Simulation summary

AlMo₃ [#223] / r²SCAN + defect scattering theory (remark: not checked against measurements) / residual resistivity per at.% of excess Mo (dilute limit, with Mo on Al's site as the compensating defect): 40.9 μΩ cm / residual resistivity per at.% of excess Al (dilute limit, with Al on Mo's site as the compensating defect): 33.4 μΩ cm
MoAl₅ [#167] / RPBE + defect scattering theory (remark: not checked against measurements; this defect holds the excess only below a site fraction of about 9e-05 at 400 °C; may not be converged with the cell's size) / residual resistivity per at.% of excess Mo (dilute limit, with Al vacancy as the compensating defect, at the 18e Al site): 69.0 μΩ cm
Mo₅Si₃ [#140] / PBEsol + defect scattering theory (remark: not checked against measurements) / residual resistivity per at.% of excess Mo (dilute limit, with Mo on Si's site as the compensating defect, at the 8h Si site): 58.5 μΩ cm
Mo₃Al₈ [#12], beta = 101° / RPBE + defect scattering theory (remark: not checked against measurements; only the initial slope, as a whole at.% may add far less; may not be converged with the cell's size) / residual resistivity per at.% of excess Mo (dilute limit, with Mo on Al's site as the compensating defect, at the 4i Al site whose nearest neighbor is Al at 2.68 Å): 19000 μΩ cm